According to r2SCAN meta-GGA, Zn substituting for Al in NiAl2O4 (Fd-3m) (1 in 16) (remark: doubtful: the cells may be in different spin or electronic states, so their differences needn't come from the stated change) has a ΔE_sub of 0.9 eV.
According to DFT (PBEsol), CCr₂N₃Ti₂ (R-3m, rhombohedral) has a density of states within about 0.2 eV of the Fermi energy of 0.750 states/eV per atom, a spin polarisation near the Fermi level of 41.59 %, a GH of 164.3 GPa, a Hill Young's modulus EH of 412.4 GPa, a c11 of 484.2 GPa and a c12 of 164.3 GPa.
According to rVV10, Mo₃NbSe₄Te₄ (P3m1, trigonal) has a cell parameter a of 3.511 Å and a unit-cell parameter c of 27.24 Å.
At the HSE06 hybrid DFT level, Pb₅S₃Se₃Sn (Cm, monoclinic) shows a computed VBM–CBM gap of 0.7 eV.
According to MS-B86bl, Bi_{Ag} in AgF₆Rh (R-3, rhombohedral) (1-in-4 replacement) has a density of states within about 0.4 eV of the Fermi energy of 0.418 states/eV per atom, a spin polarisation near the Fermi level of -60.05 %, a total spin moment per cell of 6.002 μB and a maximum atom-resolved spin moment of 0.702 μB.
According to HSE06 hybrid DFT, Ce_{Ti} in SnTi₃ (Pm-3m, cubic) (1-in-24 replacement) has a density of states within about 0.4 eV of the Fermi energy of 0.901 states/eV per atom.
According to r2SCAN+D3(BJ), As_{Te} (site 3 of 3) in Mo₂S₅Te₃W₂ (P3m1, trigonal) (1-in-9 replacement) has a cell parameter a of 3.296 Å, a unit-cell parameter c of 25.91 Å, a ⟨d⟩ from the doped site to its 3 NNs of 2.558 Å and a lattice volume change on a per-atom basis of -0.773 %.
According to r2SCAN meta-GGA, a CMo₂N₂Ta(11-20) slab (P-6m2, hexagonal) (t_film = 8.7 Å) has a mean NN distance of 2.122 Å, a film thickness (nucleus to nucleus) of 7.165 Å and a minimum interatomic distance of 2.036 Å.